| compound | system | functional | remark | most stable defect charge state at the valence-band edge of 4H-SiC [e] | equilibrium charge state at EF = EC in 4H-SiC [e] |
|---|---|---|---|---|---|
| a Si vacancy near the interface of SiO2 on 4H-SiC(11-20) | 5.3 Å into the 4H-SiC from interface 1, at a site bonded to 4 C | r2SCAN | one site in one model; shallow levels aren't counted; the defect moves or rebonds away from this site | 2 | -3 |